Q: What does r²SCAN+U give for rocksalt cobalt monoxide in Fm-3m, #225?
A: The enthalpy of formation is -1.23 eV per atom.
In the lab, it shows a formation enthalpy of -237.9 kJ/mol, or -1.233 eV/atom (cubic, 298.15 K).

Task: estimate the r2SCAN result for GaSi2 in Cmmm, #65.
Answer: ρ 3.57 g/cc, ΔE vs. competing phases 62 meV/atom, crystal binding energy relative to isolated atoms 4.00 eV per atom and DOS at EF 0.13 per eV per atom

Task: estimate the r²SCAN+U result for TlNiInI6 in P-1, #2.
Answer: ρ 4.53 g/cc and ΔE vs. competing phases 15 meV/atom

Task: estimate the r2SCAN result for Mn2Co4SiAs in P4/mmm, #123.
Answer: ρ 8.24 g/cc, ΔE vs. competing phases 23 meV/atom, crystal binding energy relative to isolated atoms 4.44 eV per atom and DOS at EF 0.22 per eV per atom

Q: What does r²SCAN+rVV10 give for NiSe2 in P-3m1?
A: The ρ is 6.64 g/cc, the crystal binding energy relative to isolated atoms is 3.78 eV per atom and the DOS at EF is 0.432 per eV per atom.
When NiSe2 (pyrite, Pa-3) is measured, the density is 6.72 g/cm³ (powder, 298 K, pycnometry).

Task: estimate the r²SCAN+rVV10 result for NaHgAs in Fddd, #70.
Answer: net magnetic moment μ 0.00 μ_B/atom

Task: estimate the r²SCAN+rVV10 result for Ir8W7Se36 in P3 (no spin).
Answer: atomic volume 21.1 Å³/atom

Task: estimate the r2SCAN result for Ta12CrAl5C6 in P-62m, #189.
Answer: atomic volume 14.3 Å³/atom

Q: What does HSE06 give for LiSr3OsO6 in R-3c, #167?
A: The calculated direct band gap is 2.76 eV.

Q: What does r²SCAN+U give for Cr2NbO6 in Pbcn?
A: The atomic volume is 10.3 Å³/atom.

Q: What does r2SCAN give for ScHgIn in P6_3/mmc, #194?
A: The atomic volume is 22.0 Å³/atom.

Q: What does r2SCAN give for PtAgC in P-3, #147?
A: The atomic volume is 14.1 Å³/atom.

Task: estimate the r²SCAN+U result for Ga2O3 (gallia) in C2/c, #15.
Answer: net magnetic moment μ 0.00 μ_B/atom

Task: estimate the r2SCAN result for BaMgB8 in P4mm, #99.
Answer: atomic volume 10.7 Å³/atom

Task: estimate the r2SCAN result for Nb5N4 in P31m.
Answer: ρ 8.22 g/cc, ΔE vs. competing phases 65 meV/atom, crystal binding energy relative to isolated atoms 6.88 eV per atom and DOS at EF 0.48 per eV per atom

Task: estimate the r²SCAN+rVV10 result for Hg2PoTe(010) in Cmmm, #65.
Answer: E_surf 0.19 J m⁻²